We ran rev-vdW-DF2 on r2SCAN+rVV10 geometries on one Co atom on free-standing monolayer 1H-MoSe2 with two Se vacancies, one in each face and as close as they can be (remark: the same calculation in r2SCAN+rVV10 missed its lab check) and found that its binding strength at the deepest site, measured from the isolated atom (positive if bound) is 3.49 eV, its ETS (through-sheet penetration, free atom = 0) is -2.78 eV, its energy at the most stable site relative to an adatom on the pristine sheet is -1.16 eV and its ΔETS for passing through the sheet (ref. adatom on pristine sheet) is -0.45 eV.